Computed values

Task: estimate the DFT-LDA result for an AlTiO3(11-20) slab (space group R3c, No. 161) (9.8-Å-thick slab).
Answer: net magnetization 0.2 μB per atom